Simulation summary

formula	symmetry	functional	result
O₂₀SbV₇	P4/n	derived from perturbation theory for the dielectric response (r2SCAN)	largest principal Born effective charge of V 9.11 e; maximum principal refractive index n_max 2.56
MgO₄V₂	I4₁/a	derived from Berry phases for the Born charges (r2SCAN+U)	largest principal Born effective charge of V 4.92 e
Ca₄CrO₁₂TiV₂	P-1	derived from Berry phases for the Born charges (r2SCAN+U)	largest principal Born effective charge of V 8.61 e
CrO₄V	Imma	derived from Berry phases for the Born charges (r2SCAN+U)	largest principal Born effective charge of V 7.32 e
Ca₄CrIrO₁₂V₂	P-1	derived from Berry phases for the Born charges (r2SCAN+U)	largest principal Born effective charge of V 12.77 e
Ca₄CrO₁₂V₃	P-1	derived from Berry phases for the Born charges (r2SCAN+U)	largest principal Born effective charge of V 10.30 e